Simulation summary

We ran HSE06 on the neutral antimony vacancy (VSb) (site 2 of 2) in Y$_{5}$ZrSb$_{6}$ (space group C2/m, #12) (calculated in a cell of 36 atoms) and found that its density of states within about 0.4 eV of the Fermi level is 0.274 states/eV per atom.